First-principles data

Compound, Theory, Remark, Result
melt-quenched amorphous In0.54Ga0.17Zn0.17Sn0.12O1.475, r²SCAN+rVV10, a learned potential made the glass, density 6.471 g/cm³; Young's modulus 117 GPa; mean coordination of the cations 5.28; mean bond length 2.088 Å; formation energy -1.80 eV/atom
a-B7Ti16Zr77, r²SCAN, a learned potential made the glass, density 6.167 g/cm³; mean coordination 11.9; mean bond length 3.095 Å; formation energy 0.0591 eV/atom
amorphous Ge45Sb22Se33, r²SCAN with HSE06's shift, "a learned potential made the glass; this method failed a lab check: Tauc gap, between like materials", theoretical Tauc gap 0.459 eV
melt-quenched amorphous As48Sb11.5Se40.5, HSE06, a learned potential made the glass, theoretical gap without tail states 1.89 eV
amorphous Ti74La26 oxide, r²SCAN, a learned potential made the glass, static dielectric constant 26.2
amorphous Al74Si26 oxide, r²SCAN with HSE06's shift, a learned potential made the glass, theoretical Tauc gap 5.86 eV; refractive index at 633 nm 1.617
amorphous Si37Ge10Te53, r²SCAN+rVV10, a learned potential made the glass, density 4.357 g/cm³; Young's modulus 24.8 GPa; mean coordination 2.94; mean bond length 2.533 Å; formation energy 0.0507 eV/atom
melt-quenched amorphous Ge15Sb10Se51Si24, r²SCAN, a learned potential made the glass, static dielectric constant 10.9
melt-quenched amorphous Ti0.62Hf0.21Si0.17O2, r²SCAN with HSE06's shift, a learned potential made the glass, theoretical Tauc gap 4.22 eV; refractive index at 633 nm 2.197
melt-quenched amorphous As50P9S32Sb9, r²SCAN, a learned potential made the glass, static dielectric constant 15.8
amorphous Sc49Zr30Hf21 oxide, r²SCAN with HSE06's shift, a learned potential made the glass, theoretical Tauc gap 5.22 eV; refractive index at 633 nm 2.130
"melt-quenched amorphous SiAlOxNy (Si:Al = 73:27, O:N = 79:21)", r²SCAN with HSE06's shift, a learned potential made the glass, theoretical Tauc gap 5.71 eV; refractive index at 633 nm 1.641
melt-quenched amorphous Zn0.68Ga0.24Ge0.08O1.2, r²SCAN, a learned potential made the glass, static dielectric constant 11.5
"melt-quenched amorphous Si–C–N–H (40 at.% Si, 14 at.% C, 31 at.% N and 15 at.% H, mass density 2.283 g cm⁻³)", r²SCAN, a learned potential made the glass, static dielectric constant 7.54
melt-quenched amorphous As18Ge24Te58, r²SCAN+rVV10, a learned potential made the glass, density 5.312 g/cm³; Young's modulus 22.5 GPa; mean coordination 2.70; mean bond length 2.636 Å; formation energy 0.0740 eV/atom
a-B13Ni28P25Zr34, r²SCAN, a learned potential made the glass, density 6.367 g/cm³; mean coordination 10.4; mean bond length 2.669 Å; formation energy -0.801 eV/atom